Computed values

formula  space group  theory  cell volume per atom [Å³ per atom]
Al7O3(PO4)5  P1  r²SCAN  13.6